As measured, SrTiO3 (Pm-3m) has a density of 5.123 g/cm³ (298 K). With rev-vdW-DF2, we obtain for cubic strontium titanium oxide (No. 221) a density of 5.09 g/cm³.
Calculations on rhombohedral AuH2K (No. 166) with the study of doping limits (r2SCAN, against HSE06's band edges) yield a n-type doping limit below the conduction-band bottom of -0.64 eV.
Calculations on cubic Co3V (No. 221) with GGA-PBE yield a density of 8.73 g/cm³, an energy above competing phases of -90 meV/atom, a cohesive energy of 5.29 eV/atom and a states at Fermi level of 0.77 per eV per atom.
Calculations on the (211) alpha-polonium surface with r2SCAN+rVV10 yield a work function of 4.55 eV.
Calculations on orthorhombic CoScSn (No. 62) with r²SCAN yield a density of 6.65 g/cm³, an energy above competing phases of 22 meV/atom, a cohesive energy of 4.46 eV/atom and a states at Fermi level of 0.32 per eV per atom.
With r²SCAN, we obtain for LaCuPb (P63mc) a calculated band gap of 0.00 eV.
With HSE, we obtain for rhombohedral As2Cu3K3 (No. 166) a calculated band gap of 2.06 eV.
With r2SCAN+rVV10, we obtain for Ge3S4F4 (P-4) an exfoliation energy of 17.9 meV/Å².
Calculations on unstrained W with VASP (PBE) with frozen cores (remark: counted from the easy core) yield an energy of the hard core of 147 meV per b.
Calculations on the (211) surface of spinel MgRh2O4 (Fd-3m) with r2SCAN+rVV10 yield a surface energy of 2.24 J/m².
With r²SCAN, we obtain for Mg2Cu2GaAl (Cmcm) a volume of 15.3 Å³ per atom.
Calculations on monoclinic Cu5Se3Tl (No. 11) with r²SCAN yield a calculated least direct gap of 0.54 eV.
Calculations on monoclinic GeRb2S3 (No. 12) with r2SCAN+rVV10 yield a density of 2.90 g/cm³, an energy above competing phases of 66 meV/atom and a cohesive energy of 3.55 eV/atom.
Calculations on half-Heusler FeTeTi with HSE yield a calculated band gap of 2.03 eV.
With r²SCAN, we obtain for LiCuTa2S4 (R-3m) a volume of 16.7 Å³ per atom.
Calculations on the (0001) rhombohedral Nd4O12Ti3 surface (No. 148) with r²SCAN (remark: 4f levels left out) yield an ionization potential of 5.89 eV.
With r2SCAN+rVV10, we obtain for orthorhombic CsI3Tl2 (No. 71) a volume of 47.5 Å³ per atom.
With r2SCAN+rVV10, we obtain for cubic Tc2TiV (No. 225) a volume of 14.0 Å³ per atom.
With VASP (PBEsol with hybrid band edges), we obtain for a crystal of SnO with indium doping of 10^20.1 per cm³, thermally annealed at 275 °C following 400 °C growth at anion share 1 under hydrogen at 10^−2.5 bar (remark: hydrogen from H2 or its compound with the anion, whichever gives it the lower chemical potential) a log10 of the holes per cm³ of 19.90, a log10 of the compensating charge per cm³ of 15.54, a log10 of the solubility per cm³ of 18.76 and a supersaturation of 0.337 eV.
Calculations on rhombohedral Au4MgMnZn2 (No. 166) with r²SCAN yield a density of 12.76 g/cm³, an energy above competing phases of 7 meV/atom, a cohesive energy of 3.05 eV/atom and a states at Fermi level of 0.30 per eV per atom.
With HSE06+D3, we obtain for I-copper tungsten selenide a calculated least direct gap of 2.10 eV, a density of 6.68 g/cm³ and an energy above competing phases of 91 meV/atom.
With band-to-band tunnelling in the simulated diode, from HSE06-matched PBE bands, we obtain for a 1.4-micron Al4AsSb3 layer with 2.2E16/cm³ doping (remark: an upper limit) a log10 of the tunnelling current at breakdown of -20 A/cm².
With r²SCAN, we obtain for monoclinic Ba2GaIr (No. 11) a density of 6.73 g/cm³, an energy above competing phases of 60 meV/atom, a cohesive energy of 3.91 eV/atom and a states at Fermi level of 0.66 per eV per atom.
With r²SCAN, we obtain for BaPdP (P21/c) a net magnetic moment of 0.00 μB per atom.